First-principles data

| Compound | Space group | Case | experiment | Functional | Remark | Surface energy σ [J m⁻²] |
|---|---|---|---|---|---|---|
| nantokite (CuCl) | - | (110) surface, 11.5 Å film | - | GGA-PBE | doubtful: the cells may differ in a second way, such as a distortion that only some of them made, so their differences needn't come from the stated change | -0.2 |
| rhombohedral CuAl(11-20) | R-3m, No. 166 | 8.2 Å film | - | GGA-PBEsol | - | 1.4 |
| orthorhombic SnSiO4(010) | Cmmm, No. 65 | 12.9 Å film | - | WC | - | 1.3 |
| tetragonal CoNiSnSi(110) | P4mm, No. 99 | 9.1 Å film | - | DFT-LDA | - | 1.1 |
| hexagonal MnFe3(11-20) | P-6m2, No. 187 | 6.1 Å film | - | SevenNet-0 (machine-learned potential) | - | 2.2 |
| cubic Ta(001) | Im-3m, No. 229 | 9.8 Å film | Ta (Im-3m): mean surface energy = 2.5 J/m² (solid at melting point) | EAM (force field) | - | 2.0 |
| KYS2 | R-3m | (11-20) surface, 8.1 Å film | - | PET-OMat-S (machine-learned potential) | - | 0.6 |
| Pb2SeTe | C2/m | (100) surface, 14.5 Å film | - | MACE-MPA-0 (machine-learned potential) | - | 0.2 |